Mn at the Σ9 (221)[1-10] symmetric tilt boundary in face-centred cubic Cu, substituting for Cu, 1.3 solute atoms per nm² by GGA-PBEsol → magnetic moment of the Mn solute 3.68 μB
isolated neutral Tc–Sn atom pair, lowest electronic state found, relative to the separate atoms by scalar-relativistic LDA (remark: not checked against measurements) → interaction energy (0.35 Å apart) 8413.2 eV, interaction energy (0.4 Å apart) 5768.3 eV, interaction energy (0.45 Å apart) 4134.1 eV, interaction energy (0.5 Å apart) 3066.9 eV, interaction energy (0.6 Å apart) 1755.0 eV, interaction energy (0.7 Å apart) 1009.8 eV
clean Si(001)-(2×1) apart from the reaction site, reaction SbH* → Sb* + H* (decomposition of an adsorbed fragment; the group's H moves to a surface Si atom that is two bonds from its site) bridging the two atoms of one dimer (Si and Si), 2.36 nm² cell by transition-state theory on HSE06-D3(BJ)//r²SCAN+rVV10 (remark: r2SCAN+rVV10 missed its lab check on barriers) → log10 of the rate constant of crossing the barrier in s⁻¹ (400 °C) 9.0, log10 of the rate constant of crossing the barrier in s⁻¹ (600 °C) 9.8, log10 of the rate constant of crossing the barrier in s⁻¹ (800 °C) 10.4, log10 of the rate constant of crossing the barrier in s⁻¹ (1000 °C) 10.8
surface decomposition of RuCl2(CO)2* to RuCl(CO)2* + Cl* on the Al termination of RuAl(100) by RPBE//rev-vdW-DF2 (remark: the barrier may be too low, as DFT didn't follow the whole path; the top lies below the separated reactants or products) → activation barrier from the adsorbed reactant -0.08 eV
one Bi adatom on free-standing monolayer h-BN with a Stone-Wales defect, where it lands from above, in a periodic sheet of 72 atoms by HSE06+rVV10 on r²SCAN+rVV10 geometries (remark: the atom heals the defect) → highest filled level relative to the vacuum (on the atom's side) -5.59 eV, lowest empty level relative to the vacuum (on the atom's side) -2.87 eV
an adatom of Au on the Se face on free-standing monolayer WSSe (Janus 2H) by HSE (remark: not checked against measurements) → formation energy when neutral (from fcc Au) 2.53 eV
amorphous In-Ga-Zn oxide (In:Ga:Zn = 5:1:6), O atom (bonded to 4 In; to 3 In without the defect; 3.47 Å from the defect) at an O vacancy holding one H (charge -1; as H on metal; the missing O was bonded to 2 In and 2 Zn; nearest metals Zn at 1.8 Å, In at 2.0 Å, Zn at 2.3 Å, In at 2.7 Å and In at 3.7 Å) by LAK on r²SCAN geometries (remark: such values missed their lab check; a learned potential made the glass; it may ionize in a larger cell; metals trap two of the electrons, and in HSE06 such forms are almost never as stable as charge +1) → quadrupole coupling C_Q of ¹⁷O 2.58 MHz
bare NiAl(110), F atom (bonded to Al of the surface) of reacted hexafluorobutadiene (split into 2 × F (on Al) and C4F4 (on Al and Ni)), coverage 1.08 per nm² by r²SCAN ΔSCF on r²SCAN+rVV10 geometries (remark: not checked against measurements; other products may be lower) → core-level F 1s binding-energy shift (relative to F bonded to C in gaseous C4F6, 1.31 Å from its heavy neighbour, after adding the adsorbate-free surface's work function) -6.66 eV, initial-state part of the F 1s shift (relative to F bonded to C in gaseous C4F6, 1.31 Å from its heavy neighbour, after adding the adsorbate-free surface's work function) -3.78 eV, final-state (screening) part of the F 1s shift (relative to F bonded to C in gaseous C4F6, 1.31 Å from its heavy neighbour, after adding the adsorbate-free surface's work function) -2.88 eV